Computed values

1. amorphous GaZnO_x (Ga/Zn = 2/1), O atom (bonded to 3 Ga and 1 Zn; 3.21 Å from the defect) at an O vacancy (charge 0; the missing O was bonded to 2 Ga and 2 Zn; nearest metals Ga at 1.4 Å, Ga at 1.6 Å, Zn at 2.1 Å, Zn at 2.6 Å and Ga at 3.4 Å): DFT (r2SCAN) (remark: not checked against measurements; a learned potential made the glass; with the core hole its sign may differ) initial-state O 1s core-level shift (CLS) from the mean O binding energy in the defect-free film -0.18 eV, change in the atom's initial-state O 1s binding energy on introducing the defect -0.25 eV
2. amorphous InZnO_x (In/Zn = 1/2), O atom (bonded to 2 In and 1 Zn; to 2 In and 2 Zn without the defect; 2.30 Å from the defect) at an O vacancy (charge +2; the missing O was bonded to 4 In; nearest metals In at 2.4 Å, In at 2.4 Å, In at 2.5 Å, In at 2.7 Å and Zn at 3.0 Å): DFT (r2SCAN) (remark: not checked against measurements; a learned potential made the glass; the structure isn't a minimum in HSE06; without the cell's charged background, about 0.2 eV higher per unit of positive charge; with the core hole its sign may differ) initial-state O 1s core-level shift (CLS) from the mean O binding energy in the defect-free film -0.05 eV, change in the atom's initial-state O 1s binding energy on introducing the defect -0.17 eV
3. amorphous oxide with a metal composition of In:Ga:Zn = 1:3:2, O atom (bonded to 1 Ga and 2 Zn; 3.82 Å from the defect) at an O vacancy holding two H (charge +2; as one H on metal and a hydroxyl; the missing O was bonded to 1 In, 1 Ga and 2 Zn; nearest metals Ga at 1.7 Å, Zn at 2.1 Å, Zn at 2.3 Å, In at 2.8 Å and Ga at 3.5 Å): DFT (r2SCAN) (remark: not checked against measurements; a learned potential made the glass; without the cell's charged background, about 0.2 eV higher per unit of positive charge; with the core hole its sign may differ) initial-state O 1s core-level shift (CLS) from the mean O binding energy in the defect-free film -0.64 eV, change in the atom's initial-state O 1s binding energy on introducing the defect -0.05 eV
4. amorphous In-Ga-Zn oxide (In:Ga:Zn = 2:1:1), O atom (bonded to 4 In; 3.12 Å from the defect) at an O vacancy (charge 0; the missing O was bonded to 1 In, 1 Ga and 1 Zn; nearest metals Zn at 1.5 Å, Ga at 1.7 Å, In at 2.1 Å, Ga at 2.9 Å and Zn at 3.5 Å): DFT (r2SCAN) (remark: not checked against measurements; a learned potential made the glass; with the core hole its sign may differ) initial-state O 1s core-level shift (CLS) from the mean O binding energy in the defect-free film -0.46 eV, change in the atom's initial-state O 1s binding energy on introducing the defect -0.06 eV